formula	space group	case	functional	result
RuSc₂Sn	-	slab cut parallel to the (110) plane, thickness: approx. 9 Å, indexing: ordered cell, substitution: Rh for outermost Ru	PBEsol	density of states N(E) averaged over approximately E_F ± 0.2 eV 0.757 states/eV per atom
Ti2Fe	I4/mmm	-	HSE12	density of states N(E) averaged over approximately E_F ± 0.2 eV 0.599 states/eV per atom; average Fermi velocity 3.687 10⁵ m/s
HgISbTe	Cm, monoclinic	(010) surface plane, d_slab = 6.4 Å	HISS	calculated lowest direct band-gap energy E_dir 1.733 eV
Cu₂P₂U	P-3m1, trigonal	(11-20) surface plane, d_slab = 7.7 Å	PBEsol	average nearest-neighbor distance 2.361 Å; geometric slab thickness excluding atomic radii 5.897 Å; shortest nearest-neighbor distance 2.246 Å
LaRhSn₃	I4mm, tetragonal	neutral v(Sn) (9-fold site), 25-atom cell, μ_i = μ_i(pure element)	PBEsol	defect formation energy 1.76 eV
AgCu₂Pt	R-3m, rhombohedral	-	PET-OMat-S (machine-learned potential)	minimum optical phonon frequency ω_min at the Γ point (imaginary modes negative) 32.82 1/cm
Li₂Na₂NpO₅	Cm, monoclinic	-	HSE06	largest single-site spin moment (m_max) 0.975 Bohr magnetons
CInNSi	P3m1, trigonal	-	PBEsol	calculated E_gap 1.55 eV
BiLaPd₆	P4/mmm, tetragonal	Li(Pd) (next to 4 La and 8 Pd), 1 out of 24	MACE-MPA-0 (machine-learned potential)	substitution energy 0.69 eV
Mo₃S₅Se₃Ti	Cm, monoclinic	As(Se) (site 2 of 3), 1 out of 6	rVV10	density of states N(E) averaged over approximately E_F ± 0.4 eV 0.554 states/eV per atom
Lu₂SnTe	I-42d, tetragonal	-	OFR2	heat of formation -0.46 eV atom⁻¹
ScZr2P	Cmcm	(001) surface, 12.5 Å film	PBEsol	surface energy γ 2.22 J/m^2
BaCoSi	P4/nmm, tetragonal	(100) surface plane, d_slab = 5.8 Å	MACE-MPA-0 (machine-learned potential)	surface energy γ 0.77 J/m^2
S₄Te₂W₃	Cm, monoclinic	Bi(Te) (site 1 of 2), 1 out of 6	r2SCAN+D3(BJ)	substitution energy 1.52 eV
HfPd₆Sc	P6₃/mmc, hexagonal	Y(Sc), 1 out of 4	HSE06	density of states N(E) averaged over approximately E_F ± 0.4 eV 0.208 states/eV per atom
Sc2NiIn2Sn4	Cmmm	(100) surface, 4.2 Å film	r2SCAN	surface energy γ 0.89 J/m^2